DFT results

Crystal  Space group  Functional  Remark  Result
Ca2RuGa  R3m, no. 160  r2SCAN+rVV10  -  width of the hyperbolic region 0.00 eV; ⟨ε_2^inter⟩ (800–2500 nm) 23
FrK(ClO4)2  R-3m, no. 166  hybrid DFT (HSE06)  -  computed electronic band gap 7.7 eV
lanarkite (monobasic lead sulfate)  -  DFT (r2SCAN)  -  energy spacing of the two uppermost valence bands 0.03 eV
Ca2AgBiS4  Fmm2, no. 42  DFT (r2SCAN)  -  electron effective mass 0.26 mₑ
C12H9NO4  P-1  r2SCAN+rVV10  -  heat of formation -0.3 eV per atom
Sr2CaAg3Bi4  P-4m2, no. 115  r2SCAN+rVV10  -  CIE L* 72; CIE a* -3; CIE b* -2; C* value in CIELAB color space 4
Tm6Mn23  Fm-3m  DFT (r2SCAN)  -  heat of formation -0.1 eV per atom
Ac3US7  Cmcm, no. 63  r2SCAN+rVV10  -  total magnetic moment per atom 0.0 μB per atom
Cu3GaS4  I-42m, no. 121  DFT (r2SCAN)  metallic, and in good metals electrons carry most of the heat  electron thermal conductivity k_e at 300 K (WF law) 26 W m⁻¹ K⁻¹; ratio of bulk to shear moduli (K/G) 3.33; longitudinal speed of sound 5.24 km s⁻¹; transverse elastic wave velocity v_t 2.43 km s⁻¹; Debye sound velocity v_D 2.74 km s⁻¹; T_Debye 311 K; κ_L,min 0.82 W m⁻¹ K⁻¹
Ba2Sr6MnTi7O22  Cmm2, no. 35  DFT (r2SCAN)  -  average on-site plus induced spin moment μ_s per Mn 4.74 μB
Ti6Mn5Rh  Immm, no. 71  DFT (r2SCAN)  -  heat of formation -0.3 eV per atom
KDyP4O12  C2/c, no. 15  DFT (r2SCAN)  -  per-atom electron population of the occupied K(3p) states 6.0; K 3p-band center vs. VBM (occupied states) -11.10 eV; per-atom electron population of the occupied Dy(5d) states 1.1; Dy 5d-band center vs. VBM (occupied states) -3.70 eV; per-atom electron population of the occupied P(3p) states 1.1; P 3p-band center vs. VBM (occupied states) -5.77 eV
KAu3SeS  P3m1, no. 156  r2SCAN+rVV10  -  electric field gradient V_zz at S 2.31 ×10²¹ V/m²; S-site field-gradient asymmetry parameter 0.00; unsigned quadrupole coupling constant (QCC) of S 3.87 MHz; frequency of the uppermost S NQR line 1.94 MHz
Sc3RhInAl2Ge2  Amm2, no. 38  DFT (r2SCAN)  -  per-atom electron population of the occupied In(5p) states 2.3; mean energy of the filled indium 5p states measured from the Fermi level -3.85 eV; per-atom electron population of the occupied Al(3p) states 2.2; mean energy of the filled aluminum 3p states measured from the Fermi level -3.99 eV; per-atom electron population of the occupied Ge(4s) states 1.3; mean energy of the filled germanium 4s states measured from the Fermi level -9.47 eV
Pt8Cu2Sn  C2/m, no. 12  DFT (r2SCAN)  -  average net Bader charge per Pt atom -0.27 e; average net Bader charge per Cu atom 0.44 e; average net Bader charge per Sn atom 1.26 e
BaAgZnF6  C2, no. 5  DFT (r2SCAN)  -  m* of holes at 12° from the a-axis 6.9 mₑ
KLaCdBr6  P-31c, no. 163  r2SCAN+rVV10  -  unsigned quadrupole coupling constant (QCC) of Br 83.9 MHz; frequency of the uppermost Br NQR line 48.0 MHz
Y2ScZn6  P6/mmm, no. 191  DFT (r2SCAN)  -  minimum Zn–Zn interatomic distance 2.49 angstrom; minimum scandium–zinc bond distance d_min 3.03 angstrom; minimum yttrium–zinc bond distance d_min 3.07 angstrom
Ti6CBr12  P-1  r2SCAN+U+rVV10 shifted to the HSE06 gap  -  refractive index at 589 nm at 22° to the c axis 2.70; refractive index at 589 nm in a direction 63° from the b axis 2.82; refractive index at 589 nm in a direction 37° from the b axis 3.16
CaYPd5As2  P4/mmm  DFT (r2SCAN)  -  ε_2^inter(3 eV) 10; ε_2^inter(5 eV) 5.7
Pd5CuAl4  P4/mmm, no. 123  DFT (r2SCAN)  -  ratio of absorption cross-section to particle volume for a small sphere suspended in water at wavelengths of 400 to 700 nm 34 μm²/μm³; ratio of absorption cross-section to particle volume for a small sphere suspended in water at wavelengths of 700 to 1350 nm 3.7 μm²/μm³
Li2TaO3  Fddd, no. 70  DFT (r2SCAN)  -  energy above the convex hull 103 meV atom⁻¹; cohesive energy 5.84 eV per atom; mass density 7.05 g/cm3; E_form (SOC) -2.563 eV per atom
CdCrPa2O8  I-4  DFT (r2SCAN)  -  average net Bader charge per Cd atom 1.40 e; average net Bader charge per Cr atom 2.04 e; average net Bader charge per Pa atom 3.03 e; average net Bader charge per O atom -1.19 e
MgGa9Al2  P4/mmm, no. 123  DFT (r2SCAN)  -  average atomic basin volume of magnesium from Bader analysis 6.3 Å^3; average atomic basin volume of gallium from Bader analysis 19.4 Å^3; average atomic basin volume of aluminum from Bader analysis 14.1 Å^3